Calculated properties

When a Ga atom (with a share of the trapped electrons; neighbours O at 1.87, 1.89 and 1.92 Å; nearest metal Zn at 2.46 Å; 3.07 Å from the defect) at interstitial H (charge -1; as a hydroxyl; nearest metals Zn at 2.7 Å, In at 2.7 Å, Ga at 3.0 Å, Ga at 3.1 Å and In at 3.2 Å) in amorphous InGaZnO4 of low density (5.24 g/cm³) is calculated with r2SCAN ΔSCF (remark: not checked against measurements; a learned potential made the glass; metals trap two of the electrons, and in HSE06 such forms are almost never as stable as charge +1; includes a lasting rearrangement of the glass; without the cell's charged background, about 0.2 eV higher per unit of positive charge), the Ga 2p chemical shift in binding energy, referenced to the average of all Ga sites in the defect-free film is -0.25 eV.